Computed values

We ran r²SCAN+rVV10 on the reaction GeH4(g) → GeH3* + H* (dissociative adsorption) at the two atoms of one dimer (bare Si and bare Si) on clean Si(001)-(2×1) with one top-layer P neighbour that is not bonded to the reaction site, at the nearest like site (surface supercell of 2.36 nm²) and found that its d(Ge–Si) at the TS (bond formed) is 2.99 Å, its d(H–Si) at the TS (bond formed) is 1.59 Å, its transition-state interatomic distance of the Ge–H bond broken in the reaction is 1.82 Å and its lower limit of the transition-state imaginary frequency is 231 1/cm.

When the reaction Ge2H5* → GeH2* + GeH3* (decomposition of an adsorbed fragment; the group's GeH3 moves to a surface Si atom that is two bonds from its site, and its Ge atom bonds to a surface Si atom that is bonded to its site) at the two atoms of one dimer (Si-Ge2H5 and Si-H) on otherwise clean Si0.5Ge0.5(001)-(2×1) coherently strained to Si (−2.0% strain) (surface supercell of 2.36 nm²) is calculated with r²SCAN+rVV10 (remark: one random arrangement of the alloy; the saddle covers only part of the step), the distance between Ge and Si at the transition state, the shorter of two bonds the reaction forms is 2.58 Å, the distance between Ge and Si at the transition state, the longer of two bonds the reaction forms is 2.64 Å, the R(Ge-Ge) in the transition-state geometry, bond broken is 3.75 Å and the lower limit of the transition-state imaginary frequency is 134 1/cm.

We ran r²SCAN+rVV10 on the reaction GeCl4 → GeCl3* + Cl* on pristine Si(100) with tilted dimers in a p(2×2) arrangement (supercell area of 1.18 nm²) and found that its d_TS(Ge–Si) of the bond formed in the reaction is 3.54 Å, its d_TS(Cl–Si) of the bond formed in the reaction is 2.45 Å, its Ge–Cl separation at the saddle point for the bond that breaks is 2.23 Å, its lower limit of the transition-state imaginary frequency is 76 1/cm and its zero-point energy difference between the transition state and the separated reactants is 0.00 eV.

When the reaction GeH4(g) → GeH3* + H* (dissociative adsorption) at the two atoms of one dimer (bare Si and bare Si) on clean Si(001)-(2×1) with one top-layer As neighbour that is not bonded to the reaction site, at the nearest like site (surface supercell of 2.36 nm²) is calculated with r²SCAN+rVV10, the d(Ge–Si) at the TS (bond formed) is 3.00 Å, the d(H–Si) at the TS (bond formed) is 1.59 Å, the transition-state interatomic distance of the Ge–H bond broken in the reaction is 1.82 Å and the lower limit of the transition-state imaginary frequency is 228 1/cm.